## NbCo2Zn (space group P4/mmm)
DFT-r2SCAN results
colour CIELAB (L*): 78
colour CIELAB (a*): 0.00
colour CIELAB (b*): 2
colour CIELAB (C*): 2